Computed values

According to r2SCAN+rVV10, HAlO2 [Pmn21] (+3% biaxial strain in the (001) plane, other dimensions held) (remark: doubtful) has a hole mass (harmonic mean over directions) of 1.903 m_e.